DFT results

PtTa2S6 (C2/m) by r2SCAN meta-GGA → DOS within ~0.2 eV of EF 0.107 states/eV per atom
dihafnium sulfide (Hf2S) (P-3m1), (11-20) surface plane, 6.8 Å thick film by HISS+SOC → DOS within ~0.2 eV of EF 0.360 states/eV per atom
ZrCoSi (P4/nmm), (100) surface plane, 13.0 Å thick film by v2-sregTM → DOS within ~0.2 eV of EF 0.697 states/eV per atom
SrPdCuAsSb (P4/nmm), (100) surface plane, 9.0 Å thick film by HSE06 hybrid DFT (remark: doubtful) → DOS within ~0.2 eV of EF 0.273 states/eV per atom
LaNiAu2 (Cmcm), (001) surface plane, 11.2 Å thick film by r2SCAN meta-GGA → DOS within ~0.2 eV of EF 0.424 states/eV per atom
IrSn4, film, in (100) orientation,, thickness ~13 Å, Ga replacing the outermost Sn atoms by optB86b-vdW (remark: doubtful) → DOS within ~0.2 eV of EF 0.548 states/eV per atom
TiNiSi2, film, in (100) orientation,, around 11 Å in thickness, indices relative to the ordered structure's axes, outermost Ti exchanged for Ta by HSE06 hybrid DFT → DOS within ~0.2 eV of EF 0.374 states/eV per atom
MgLa2 (Cmcm), (001) surface plane, 11.4 Å thick film by vdW-DF (remark: doubtful: the cells may differ in a second way, such as a distortion that only some of them made, so their differences needn't come from the stated change) → DOS within ~0.2 eV of EF 1.247 states/eV per atom
Sn3Si6C (Imm2), (100) surface plane, 7.8 Å thick film by MS-B86bl → DOS within ~0.2 eV of EF 0.176 states/eV per atom
Co4CuSe8 (F-43m), (001) surface, 14.6 Å film by r2SCAN meta-GGA → DOS within ~0.2 eV of EF 0.499 states/eV per atom
Nb2AsP (Imm2), (010) surface plane, 15.3 Å thick film by r2SCAN meta-GGA → DOS within ~0.2 eV of EF 0.430 states/eV per atom
PtAu5Cu6 (Immm), (001) surface plane, 5.9 Å thick film by r2SCAN+SOC → DOS within ~0.2 eV of EF 0.271 states/eV per atom
Ta2W (P-3m1), (0001) surface, 8.5 Å film by r2SCAN meta-GGA → DOS within ~0.2 eV of EF 0.946 states/eV per atom
YCoGa (P-62m), (10-10) surface plane, 17.9 Å thick film by r2SCAN meta-GGA → DOS within ~0.2 eV of EF 0.784 states/eV per atom
HgBi2 (P-3m1) by DFT-LDA → DOS within ~0.2 eV of EF 0.307 states/eV per atom
ScZr2N3, film, in (10-10) orientation,, thickness ≈ 11 Å, indexed as {211} in the underlying cubic cell by DFT-LDA → DOS within ~0.2 eV of EF 0.404 states/eV per atom